Calculated properties

r²SCAN predicts that silver telluride (Ag₅Te₄) (Pmm2, orthorhombic) has a bulk elastic modulus of 30 GPa.

r²SCAN predicts that lithium lutetium fluoride (LiLuF₄) (P4̄2c, tetragonal) has an enthalpy of formation of -4.0 eV per atom.

r2SCAN, for the best-conducting or the mean polarisation gives Th₄CN₃ (Pm3̄m, cubic) (remark: above a zero of ε1 at 2.22 eV that is too damped to count) a lowest plasmon energy (best-conducting or mean polarization) of 15.25 eV.

r²SCAN gives zirconium niobium nickel nitride (Zr₃NbNi₂N) (Fd3̄m, cubic) a bulk elastic modulus of 179 GPa.

r²SCAN predicts that Cs8NaYZr3As8 (P222) has a density ρ of 4.13 g/cm^3, a decomposition energy ΔE_d (compound minus competing phases) of 43 meV/atom and a cohesive energy of 3.29 eV per atom.

r²SCAN predicts that LiBa4Ir3N6 (Im-3m) has an enthalpy of formation of -0.6 eV per atom.

r²SCAN predicts that lithium tantalum oxide (Li₈TaO₆) (P1̄, triclinic) has a density ρ of 4.27 g/cm^3, a decomposition energy ΔE_d (compound minus competing phases) of 91 meV/atom and a cohesive energy of 4.69 eV per atom.

HSE gives beta-silicon nitride a calculated smallest direct gap of 6.00 eV. When Si3N4 (c (cubic), Fd-3m) is measured, the band gap is 4.8 eV.

r²SCAN gives NiBe2Al4 (Cmcm) a volume per atom of 13 Å^3/atom.

Boltzmann equation in r2SCAN+U gives MgNi4O8 (R-3m) (remark: without scattering by spins) a ratio of κ_ph along the most conductive direction to that along the least conductive (300 K, Boltzmann equation, r²SCAN+U) of 4.59, a κ_lat along the lowest-conductivity axis (T = 300 K, BTE, r²SCAN+U) of 9.68 W/(m·K) and an average lattice thermal conductivity at room temperature (r2SCAN+U) of 32.86 W/(m·K).

AMSET without the carriers' screening of phonons (r2SCAN's bands fitted to HSE06's, with spin-orbit coupling) gives magnesium telluride (MgTe) (R3̄m, rhombohedral) (temperature: 900, bands: hse06, carriers: electrons, doping: 19) an n-type Seebeck coefficient S (10¹⁹ cm⁻³, 900 K, AMSET) of -444 uV/K, a maximum n-type power factor at 900 K (AMSET) of 14.0 μW/(cm K²), an n-type PF_max at 900 K (AMSET, best axis) of 20.0 μW/(cm K²), an AMSET peak σS² along the most favourable axis divided by σS² along the least favourable axis at equal n-type doping and 900 K of 8.7 and a zT_max (n-type, 900 K, assumed κ_lat) of 0.81.

HSE gives palladium chromium niobium oxide (PdCrNbO₆) (P4̄2₁m, tetragonal) a calculated smallest direct gap of 1.51 eV.

r²SCAN predicts that intermetallic Ta₄ReRu (Cmmm, orthorhombic) has a bulk elastic modulus of 260 GPa.

DD-r2SCANH with spin-orbit coupling predicts that CuCdZnAlTe₄ (I4̄, tetragonal) has a calculated band gap of 2.0 eV.

AMSET (on r2SCAN's bands) predicts that calcium indium oxide (Ca₂In₂O₅) (Cmcm, orthorhombic) (wavelength: 248, thickness: 2000, diameter: 80, bias: 5, gap: HSE06, bands: semilocal) has a photodiode electron mobility μ_n of 88.8 cm²/Vs and a photodiode hole mobility μ_h of 3.0 cm²/Vs.

strained cells' levels (r2SCAN, without spin-orbit coupling) gives MgGe₃Te₄ (R3m, rhombohedral) (temperature: 600, bands: hse06, carriers: holes, doping: 19) a hole deformation potential of 2.1 eV.

r2SCAN+rVV10 gives Ga5P3Se3 (Pmm2) a G-modulus of 38 GPa and a Young's modulus of 94 GPa.

r²SCAN predicts that the (010) surface plane of silver magnesium fluoride (AgMgF₅) (C2/c, monoclinic) has a surface energy per unit area of 0.4 J/m^2.

r²SCAN predicts that Tl₂AlHf(AsO₄)₃ (P2₁3, cubic) (temperature: 300) has a κ_ph ∥ c (300 K, BTE, r2SCAN) of 0.97 W/(m·K).

AMSET (r2SCAN's bands fitted to HSE06's, with spin-orbit coupling) predicts that BeGeN2 (P41212) has a fraction of hole scattering due to polar phonons in the pure crystal at room temperature of 75 %, a thermoelectric power factor (PF) anisotropy ratio, best/worst axis, with hole doping optimized for the best axis (AMSET, T = 300 K) of 2.0, a peak thermoelectric power factor (PF) for holes along the most favorable axis calculated with AMSET at room temperature of 34.8 μW/(cm K²), an AMSET-predicted p-type electrical conductivity at a carrier density of 10¹⁹ cm⁻³ and T = 300 K of 73 S/cm and an AMSET-calculated mobility at room temperature for a hole concentration of 10¹⁹ cm⁻³ of 45 cm²/Vs.

r²SCAN gives Li₂BeGeS₄ (Pc, monoclinic) a G-modulus of 27 GPa and a Young's modulus of 69 GPa.

Eliashberg theory (on r2SCAN's linear response, with PBEsol's spin-orbit correction) predicts that iridium boride (Ir₂B) (P6₃/mmc, hexagonal) has a Sommerfeld constant from r2SCAN with any spin-orbit coupling correction included of 7.47 mJ/(mol K²), a T_c (anisotropic Eliashberg, r2SCAN, any SOC correction included) of 4.4 K, an EPC constant λ of 0.71, an isotropic Eliashberg T_c of 4.0 K, a r2SCAN pairing gap variation over the Fermi surface, with spin-orbit correction if any of 44 % and a clean-limit λ_L (r2SCAN, SOC-corrected where applicable) of 36 nm.

r2SCAN+rVV10 predicts that cesium lead germanide (Cs₂PbGe) (C2, monoclinic) has a G-modulus of 5 GPa and a Young's modulus of 14 GPa.

r²SCAN gives potassium cyanate (KOCN) (R3m, rhombohedral) a density ρ of 1.70 g/cm^3, a decomposition energy ΔE_d (compound minus competing phases) of 64 meV/atom and a cohesive energy of 5.10 eV per atom.

evGW0 from r2SCAN gives AlSiCN (P3m1) a minimum vertical QP gap in eigenvalue-only self-consistent GW with fixed W (evGW0) of 5.99 eV.

r2SCAN+rVV10 predicts that the (100) surface plane of Ag₂Ti₂VO₆(PO₄) (P2₁, monoclinic) has a valence band maximum below the vacuum level of 6.6 eV.

Eliashberg theory (on r2SCAN's linear response, with PBEsol's spin-orbit correction) predicts that TaNbPo6 (Amm2) (spin-orbit: if heavy) has a T_c from the isotropic Eliashberg equations using r2SCAN with any SOC correction applied of 1.5 K, a T_c (anisotropic Eliashberg, r2SCAN, any SOC correction included) of 1.7 K, an EPC constant λ (r2SCAN, SOC-corrected where applicable) of 0.59, an ω_log (r2SCAN, with any SOC correction) of 9.4 meV, a Sommerfeld constant from r2SCAN with any spin-orbit coupling correction included of 19.48 mJ/(mol K²) and a clean-limit λ_L (r2SCAN, SOC-corrected where applicable) of 112 nm.

r2SCAN+rVV10 predicts that MnGe4Te2 (P-3m1) has a volume per atom of 26 Å^3/atom.

r2SCAN+rVV10 predicts that Mg₆(NO₃)(OH)₇F₄ (P2₁, monoclinic) has a volume per atom of 10 Å^3/atom.

r²SCAN gives Sc₆C₂O₂N (C2/m, monoclinic) a volume per atom of 13 Å^3/atom.

r²SCAN gives Tl₂Te₂O₇ (P1, triclinic) a bulk elastic modulus of 80 GPa.

r2SCAN+rVV10 predicts that mercuric iodate (Hg(IO₃)₂) (P3, trigonal) has a G-modulus of 18 GPa and a Young's modulus of 46 GPa.